First-principles data

When a two-dimensional structure of Hf2TiSnS8 (+1% uniaxial strain in its plane, at right angles to a shortest lattice vector) is calculated with PBEsol, the transverse strain in the plane is -0.177 %.

When a two-dimensional structure of ordered InSe0.5S0.5 (+4% uniaxial strain in its plane, at right angles to a shortest lattice vector) is calculated with PBEsol, the transverse strain in the plane is -0.989 %.